{"formula": "tetragonal B1 Ir2 Ru1 Sc1", "sg": "P4/mmm", "xc": "DFT-r2SCAN", "N(EF) [per eV per atom]": 0.27}
{"formula": "rhombohedral Cu3 Ge1 Zn1", "sg": "R-3m", "xc": "DFT-r2SCAN", "N(EF) [per eV per atom]": 0.24}
{"formula": "orthorhombic B1 Na2 O5 U1", "sg": "Cmcm", "xc": "r²SCAN+U", "single-crystal elastic constant C44 [GPa]": 50.3, "single-crystal elastic constant C55 [GPa]": 31.4, "single-crystal elastic constant C66 [GPa]": 26.2}
{"formula": "rhombohedral Ag3 F8 Na3 Ni1", "sg": "R-3m", "xc": "r²SCAN+U", "effective mass of electrons [mₑ]": 0.62}